[HSE] Si, point defect Au_Si, charge 0, spin 1/2, about C1 symmetry, nucleus: Au with 4 Si at 2.38 to 2.44 Å, part of the defect, 2.44 Å from the atom with the most spin (remark: transition-metal guests' couplings missed their lab check; not the lowest state that a search found; the ground state is unsure; the orbital term is left out, and may be large): principal ¹⁹⁷Au hyperfine value (smallest in size) = -7.07 MHz, principal ¹⁹⁷Au hyperfine value (middle in size) = -42.6 MHz, principal ¹⁹⁷Au hyperfine value (largest in size) = -80.5 MHz, core-polarization part of the isotropic ¹⁹⁷Au hyperfine coupling = -4.11 MHz